DFT results

1. Al2 Ga1 Zn9 (No. 2): optB86b-vdW (remark: doubtful: it includes the strain energy of another functional's geometry) heat of formation 0.0 eV per atom
2. Ge1 Mo3 (No. 123): PET-OMAD-S (machine-learned potential) heat of formation 0.1 eV per atom [measured: Ge1 Mo3 (Pm-3n): formation enthalpy -21 kJ/mol]